DFT results

CaHgAs (P6₃/mmc) | PBEsol | density 7.431 g/cm³ | average nearest-neighbor distance ⟨d_NN⟩ 2.938 Å | unit-cell edge length a 4.789 Å | cell parameter along the c axis 7.102 Å | average distance from the Hg site to its 3 nearest neighbors 2.765 Å
Mg2Cd2TeSe3 (R3m) | PBEsol | enthalpy of formation -0.79 eV per atom
NaAuHg (P-6m2) | PBE | volume 23.1 Å3/atom
Cs4V2S5 (Cm) | r2SCAN (remark: doubtful: it includes the strain energy of another functional's geometry) | enthalpy of formation -1.15 eV per atom
InAlAsSb (R3m) | LDA | average DOS within approximately ±0.2 eV of the Fermi level 0.054 states/eV per atom
HgZn3Se2Te2 (P3m1), +1.5% biaxial strain in the (0001) plane | PET-OMAD-S (machine-learned potential) | volume 27.2 Å3/atom
Sn₂VS₄Se₂, sheet | HSE06 | calculated energy gap 0.00 eV
Sr₂HfTiO₆ (Pmm2), [001]–[010] shear strain: +2.4% | PBEsol | average nearest-neighbor distance ⟨d_NN⟩ 2.087 Å | minimum distance from Sr to its nearest neighbors 2.662 Å | longest Sr–neighbour distance in the first coordination sphere 3.165 Å
Rb₂SnF₆ (rubidium hexafluorostannate) (P-3m1), constrained to the Rb₂GeF₆ lattice | PBE | m_e* 0.70 m_e
VWSe₂Te₂ (P3m1) | rev-vdW-DF2 | average DOS within approximately ±0.2 eV of the Fermi level 0.236 states/eV per atom | spin polarization P close to the Fermi level -39.98 % | largest on-site spin moment 0.796 μ_B
Co3PdGeSi3 (Pm) | PBEsol | enthalpy of formation -0.54 eV per atom
Cr₂OTeI₂ (Pmm2) | rev-vdW-DF2 | net magnetic moment μ 1.01 Bohr magnetons per atom
MgZnO₂ (R-3m), +3% [11-20] uniaxial strain | r2SCAN (remark: without LO-TO splitting) | maximum zone-center phonon frequency (no LO-TO splitting) 626 cm^-1
Pb₃SeTe₂ (C2/m), C2/m ordered phase | PBEsol | density 8.340 g/cm³ | average nearest-neighbor distance ⟨d_NN⟩ 3.112 Å | unit-cell edge length a 7.752 Å | lattice parameter b 13.43 Å | cell parameter along the c axis 7.756 Å | lattice parameter β (conventional cell) 109.5 degrees
BiNbTe₄ (Imma), (010)-plane biaxial strain: +1% | PET-OMAD-S (machine-learned potential) | volume 32.5 Å3/atom
L12 Pd₃Au, (110)-plane biaxial strain: +1% | RPBE (remark: doubtful) | Fermi-surface average of v_F 2.482 10⁵ m/s
ZnO (P42/mnm) | r2SCAN | harmonic average of the effective mass of holes over crystal directions 0.532 m_e; vs lab value: ZnO (wurtzite, P63mc): hole mass 0.59 m_e
Be₂MnScSi₂ (P-3m1), at a pressure of 4 GPa | PBEsol | average DOS within approximately ±0.2 eV of the Fermi level 0.422 states/eV per atom
Hf₃Si₃N₈ (R3) | MACE-MPA-0 (machine-learned potential) | enthalpy of formation -1.18 eV per atom
GeSiO₄ (P2₁/c) | PW91 (remark: doubtful: the differences between the cells may be largely numerical noise or rounding) | m_e* 0.36 m_e
Pt3In5Al (P3m1), -1% uniaxial strain along [0001] | PBEsol | average DOS within approximately ±0.2 eV of the Fermi level 0.383 states/eV per atom | uniaxial stress (tension positive) -0.938 GPa
γ-tellurium dioxide (P2₁2₁2₁), +1.6% [100] uniaxial strain | PET-OMAD-S+D3(BJ) (machine-learned potential) (remark: doubtful: it relaxed to a cell whose proportions differ from the given one's by over 8%) | strain energy 2.371 meV/atom | uniaxial stress (tension positive) 3.435 GPa
CsCa₄AsO₃ (P-6m2) | RPBE | m_e* 0.40 m_e
Zr₂Ti₃N₅ (C2/m), +2.4% [001] uniaxial strain | SevenNet-l3i5 (machine-learned potential) | strain energy 5.601 meV/atom | uniaxial stress (tension positive) 7.028 GPa
cubic perovskite lead metastannate | PBEsol | Hill-averaged Poisson ratio 0.265 | longitudinal sound velocity v_l (polycrystalline) 5.576 km s⁻¹ | polycrystalline shear wave velocity 3.152 km s⁻¹ | Debye temperature derived from elastic moduli 434.9 K
HfAlC2 (P4/mmm) | PBE | density 8.259 g/cm³ | average nearest-neighbor distance ⟨d_NN⟩ 2.240 Å | unit-cell edge length a 3.209 Å | cell parameter along the c axis 4.480 Å | average distance from the Al site to its 6 nearest neighbors 2.260 Å
Ti₂TaCu₃ (P3m1), at a pressure of 5 GPa | EAM (force field) | volume 14.5 Å3/atom
BiRuAl2Se6 (R3), at 5 GPa | CHGNet 0.3.0 (machine-learned potential) | volume 21.2 Å3/atom
GeSSe (C2), C2 ordered phase | GLLB-SC | m_e* 0.65 m_e
Cu₂ClI (P3m1) | PET-MAD-S 1.6 (machine-learned potential) | bulk modulus 49 GPa
MgSnO₂I₂ (Pmm2) | PBE+D3(BJ) | calculated energy gap 0.00 eV
CdHgCl4 (P-4m2) | PBEsol+D3(BJ) (remark: doubtful: it includes the strain energy of another functional's geometry) | enthalpy of formation -0.90 eV per atom